DFT results

- cubic ScPd3(100)/cubic CdSe(100): r²SCAN+rVV10 with HSE06 band edges (remark: this method failed a lab check: a barrier's change between two metals on one substrate) n-type Schottky barrier height 0.44 eV, p-type Schottky barrier height 0.95 eV
- trigonal TiSe2(0001)/rhombohedral LaSb5O12(10-11): r²SCAN+rVV10 shortest interatomic distance across the interface 1.74 Å, interface dipole -1.37 eV
- MgB2/3C-SiC(110) stack: DFT-r2SCAN interface energy per unit area 2.64 J/m²
- rhombohedral Ba2NF(01-12)/cubic HfO2(111): r²SCAN+rVV10 interface separation energy 0.33 J/m², shortest interatomic distance across the interface 2.94 Å, interface dipole -1.41 eV